Computed values

When strontium orthovanadate (0001) with a sodium chloride (110) overlayer, coincidence cell 2 is calculated with r2SCAN+rVV10, the work of separation is 0.689 J/m^2, the minimum atom–atom distance between film and substrate is 2.24 Å and the interfacial dipole shift is 2.16 eV.
We ran r2SCAN with HSE06 band edges on Y on ZnS(110) (remark: this method failed a lab check: a barrier's change between two contacts on one III–V crystal; this method failed a lab check: a barrier's change between two nitrides or other such compounds on Si or Ge) and found that its n-type barrier height is 1.10 eV and its p-type barrier height is 2.26 eV.
When lithium tantalate (11-20) with a ruthenium(10-11) overlayer is calculated with r2SCAN+rVV10, the minimum atom–atom distance between film and substrate is 1.99 Å and the interfacial dipole shift is 0.370 eV.
We ran PBEsol on the (021) surface of Zr3P (space group Pnma) and found that its work function φ is 3.58 eV.
When AlInP2(112) [zincblende (110)] with a magnesium sulfide (100) overlayer, coincidence cell 3 is calculated with r2SCAN+rVV10, the work of separation is 0.336 J/m^2, the minimum atom–atom distance between film and substrate is 2.35 Å and the interfacial dipole shift is -1.08 eV.
When SrAg5(10-10) with a tantalum carbide (100) overlayer is calculated with r2SCAN+rVV10, the work of separation is 1.40 J/m^2, the minimum atom–atom distance between film and substrate is 2.43 Å and the junction contact potential is 0.534 eV.
When P63mc ZnS(10-10) [4H polytype] on Pnnm Bi2O2S(110) is calculated with r2SCAN+rVV10, the work of separation is 0.662 J/m^2, the minimum atom–atom distance between film and substrate is 2.29 Å and the interfacial dipole shift is 1.30 eV.
We ran r2SCAN+rVV10 on R-3 ZnPdF6(0001) on P-3m1 ZrS2(0001) and found that its work of separation is 0.293 J/m^2, its minimum atom–atom distance between film and substrate is 2.88 Å and its interfacial dipole shift is 1.56 eV.
We ran r2SCAN+rVV10 on Sr3BiN(100) with a Nb3Si(100) overlayer (remark: this method failed a lab check: work of separation) and found that its work of separation is 2.02 J/m^2.
We ran r2SCAN+rVV10 with HSE06 band edges on vanadium(110) on top of baddeleyite-type hafnium oxide (001) and found that its n-type barrier height is 1.48 eV.
We ran r2SCAN+rVV10 with HSE06 band edges on magnesium aluminate (100) deposited on tetragonal barium titanate (100), coincidence cell 2 and found that its Ev(MgAl2O4) - Ev(BaTiO3) is -1.75 eV and its Ec(MgAl2O4) - Ec(BaTiO3) is 2.23 eV.
When the 2D heterostructure bismuth oxyiodide/bismuth tellurochloride is calculated with HSE06 with r2SCAN's spin-orbit shift, the theoretical Eg(BiTeCl) is 1.54 eV and the theoretical Eg(BiOI) is 2.01 eV.
When coesite (SiO2) (space group No. 15) is calculated with r²SCAN, the magnetic moment per atom is 0.00 μB per atom.
When the (101) Ca3MgHf2Zr2O12 surface (space group No. 86) is calculated with r²SCAN, the surface energy γ is 1.49 J/m^2.
We ran r2SCAN+rVV10 on iridium(110) with a titanium nitride (100) overlayer, coincidence cell 2 and found that its work of separation is 3.24 J/m^2, its minimum atom–atom distance between film and substrate is 2.21 Å and its junction contact potential is -2.26 eV.
When Fm-3m RbCl(100) on Cmc21 K2S3(010) is calculated with r2SCAN+rVV10, the work of separation is 0.321 J/m^2, the minimum atom–atom distance between film and substrate is 3.19 Å and the interfacial dipole shift is 0.307 eV.